Calculated properties

- CoIr2 (No. 164): PBEsol density of states within about 0.2 eV of the Fermi energy 1.067 states/eV per atom, average vF 4.672 10⁵ m/s, spin polarization near EF -14.94 %, highest spin magnetic moment among all atomic sites 1.434 Bohr magnetons
- Sn2HfSiO8 (P2): SevenNet-0 (machine-learned potential) heat of formation -2.3 eV atom⁻¹
- Cs4InNbBr12 (R-3m), +1.6% uniaxial strain along [11-20]: PET-MAD-S 1.6 (machine-learned potential) cell volume per atom 36 Å³/atom
- AlAg (No. 12), (100) plane strained biaxially by +1%: PBE+D4 density of states within about 0.2 eV of the Fermi energy 0.351 states/eV per atom, average vF 9.607 10⁵ m/s, elastic strain energy 1.127 meV atom⁻¹, mean in-plane normal stress in the tension-positive convention 0.954 GPa